Computed values

Crystal	Space group	Case	Method	Remark	Result
orthorhombic CdBe3S3Se	Amm2, #38	-	DFT-r2SCAN	-	orientationally averaged effective hole mass (harmonic average) 0.493 m_0
ZnGa2SSe3	P1	-	DFT-PBEsol	-	orientationally averaged effective hole mass (harmonic average) 0.304 m_0
triclinic C44H34N2O6	P-1, #2	-	rVV10	doubtful	orientationally averaged effective hole mass (harmonic average) 2.667 m_0
monoclinic C6N6Te3	P2_1/m, #11	on the lattice of C6N6Se3	DFT (LDA)	-	orientationally averaged effective hole mass (harmonic average) 0.612 m_0
triclinic Rb2PbHfSe4 (rubidium lead hafnium selenide)	P1, #1	-	DFT-PBEsol	doubtful	orientationally averaged effective hole mass (harmonic average) 0.797 m_0
paraelectric LiTaO3	-	-	mBEEF	doubtful	orientationally averaged effective hole mass (harmonic average) 0.811 m_0
triclinic Ag2InAlSSe3	P1, #1	-	DFT-PBEsol	-	orientationally averaged effective hole mass (harmonic average) 0.271 m_0; median photon energy of the optical transitions 4.309 eV
tetragonal BaPbTe2 (barium lead telluride)	P4/mmm, #123	-	DFT-HSE06	doubtful	orientationally averaged effective hole mass (harmonic average) 0.264 m_0